Simulation summary

crystal & space group & functional & result \\
\hline
Hf$_{2}$TiS$_{2}$Se$_{4}$ & C2/m & rVV10 & bulk elastic modulus 37 GPa \\
MnMoS$_{4}$ & P2/m & r2SCAN+rVV10 & total magnetic moment per atom 0.8 μB/atom \\
TaCu2Al & Fm-3m & DFT-LDA & formation energy per atom 0.0 eV atom⁻¹ \\
LaAg$_{4}$ & I4/mmm & PET-OMat-S (machine-learned potential) & volume per atom 22 Å3/atom \\
In$_{5}$GaAs$_{6}$ & P$\bar{4}$m2 & B3PW91 & computed lowest direct band-gap energy E$_{dir}$ 0.686 eV \\
BaLaAg$_{2}$Sb$_{2}$ & P$\bar{3}$m1 & DFT-LDA & near-Fermi-level density of states (DOS, window half-width ≈ 0.2 eV) 0.589 states/eV per atom \\
BaSn$_{2}$Te$_{3}$ & P$\bar{3}$m1 & AM05 & conduction-band effective mass 0.17 m₀ \\
RhZnCu$_{4}$ & F$\bar{4}$3m & HISS & computed band gap 0.0 eV \\